Simulation summary

crystal, system, functional, remark, result
"cleavage of bromine from surface-bound SiBr2CH3, with SiBrCH3 and Br both staying adsorbed, on Mo3Si(110) terminated by silicon", -, optB88-vdW//rev-vdW-DF2, the same calculation in rev-vdW-DF2 missed its lab check, reaction barrier measured from the adsorbed reactant 0.21 eV
amorphous gallium zinc oxide with an atomic Ga:Zn ratio of 1:5, "O vacancy (charge +1; the missing O was bonded to 1 Ga and 3 Zn; nearest metals Ga at 1.8 Å, Zn at 2.3 Å, Zn at 2.3 Å, Zn at 2.4 Å and Zn at 3.5 Å)", HSE06, not checked against measurements; a learned potential made the glass, energy measured from the midpoint of the two neighbouring charge states' energies (never thermodynamically stable if positive) 0.77 eV
aqueous [Mn(C6H5N3)(H2O)5]²⁺, "octahedral, sextet, ligand bound by 1 ring N, protonated at ring N; ligand, in any protonation state: benzotriazole", ωB97M-V/SMD//B3LYP-D4 with no outer waters, -, "highest occupied orbital eigenvalue εH -9.277 eV; LUMO energy level (E_LUMO, potentially a diffuse state) 0.200 eV; solvation free energy (continuum model) -795.7 kJ mol⁻¹; dipole moment in the center-of-mass frame 14.23 D"
the gas-phase dissociative electron attachment e⁻ + FeCpH(CO) → FeH(CO) + Cp⁻, -, ωB97M-V//ωB97X-D3(BJ), not checked against measurements, 0 K thermochemical threshold energy 1.35 eV